Simulation summary

CaCd2O3 (calcium cadmium oxide) in P-3m1 by HSE06 hybrid DFT => computed band gap 2.08 eV
CsCaAs (cesium calcium arsenide) in P4/nmm by HSE06 hybrid DFT => computed band gap 2.18 eV
GaGeP in P3m1, +4.5% [0001]/[11-20] shear strain by WC => computed band gap 0.47 eV
1T-NbS2 in P-3m1 by BEEF-vdW => computed band gap 0.00 eV; vs experiment: NbS2 (phase not stated): band gap = 0 eV (a metal, no gap)
InGa4Al3As8 (indium gallium aluminum arsenide) in R3m by HSE06 hybrid DFT => computed band gap 1.19 eV
Ag-Al compound Ag3Al5 in Amm2 by HSE06 hybrid DFT => computed band gap 0.00 eV
Na2SnBr4 (sodium tin bromide) in Cmmm by HISS+SOC => computed band gap 3.61 eV
SrAgO2 (strontium silver oxide) in C2/m by DD-r2SCANH => computed band gap 1.44 eV